When Bi3Cd4Cs in P4/mmm (uniaxially strained by +2.4% along [110]) is calculated with PBEsol, the calculated VBM–CBM gap is 0.0 eV.
We ran WC on SnAuPd2 in P4/mmm and found that its calculated VBM–CBM gap is 0.0 eV.
We ran HSE06 on La2Mg in I4/mmm (at 3 GPa) and found that its calculated VBM–CBM gap is 0.0 eV.
When Ag3Mo4 in Fmmm is calculated with HSE06, the calculated VBM–CBM gap is 0.0 eV.
We ran r2SCAN50 on Al5As4Sb in Imm2 and found that its calculated VBM–CBM gap is 3.6 eV.
We ran r2SCAN+D4 on delafossite CuLaO2 in R-3m ((10-10)-plane biaxial strain: -0.8%) and found that its calculated VBM–CBM gap is 2.6 eV.
We ran LDA on Pd6Si in P4/mmm (at 2 GPa) and found that its calculated VBM–CBM gap is 0.0 eV.
When Ni4Co3Fe3 in P3m1 is calculated with vdW-DF2, the calculated VBM–CBM gap is 0.0 eV.
We ran optB88-vdW on NaSeO4 in P-1 (remark: doubtful: it relaxed to a cell whose proportions differ from the given one's by over 8%) and found that its calculated VBM–CBM gap is 2.0 eV.
We ran r2SCAN0 on SnCd2SiAs4 in C2 and found that its calculated VBM–CBM gap is 1.7 eV.
When Ti3WO8 in Immm is calculated with HSE06, the calculated VBM–CBM gap is 0.0 eV.
We ran HSE06 on Sc6Bi2SbS3 in C2/m and found that its calculated VBM–CBM gap is 0.0 eV.
When BiSc3O in Pm-3m is calculated with MS1, the calculated VBM–CBM gap is 0.0 eV.
When Nb2O5 in Pmma ((001)-plane biaxial strain: -1%) is calculated with HSE06, the calculated VBM–CBM gap is 2.8 eV. In experiments on unstrained Nb2O5 (U3O8 type), the band gap is 3.3 eV.
We ran HSE06 on RhSrO6Br in P312 (remark: doubtful: two programs disagree under PBEsol) and found that its calculated VBM–CBM gap is 2.6 eV.
We ran HSE06 on CaBaNH in P63mc (uniaxially strained by +2.4% along [0001]) and found that its calculated VBM–CBM gap is 2.7 eV.